## Pb₂MgS₃ [No. 164], lattice fixed to that of Pb₂CdS₃
HSE06 hybrid DFT results
calculated Eg^dir: 1.397 eV

## ScAu₄ [No. 87]
r2SCAN meta-GGA results
calculated electronic band gap: 0.00 eV